Simulation summary

CH2C adsorbed on Mo(110) | rev-vdW-DF2 (remark: some starts fell apart, so it may be short-lived) | smallest bond length between C of the adsorbate and Mo of the surface 2.09 angstrom | r(C–C) within the adsorbate 1.43 angstrom | longest C–H bond in the adsorbed species 1.13 angstrom